DFT results

Y2InSi2 [P4/mbm] by r2SCAN → cell volume per atom 22 Å³ per atom
BeP2Si [#122] by r2SCAN → cell volume per atom 17 Å³ per atom
B2Co2CrFe [#42] by PBE → cell volume per atom 9 Å³ per atom
AsTe2Tl [#4] by r2SCAN → cell volume per atom 34 Å³ per atom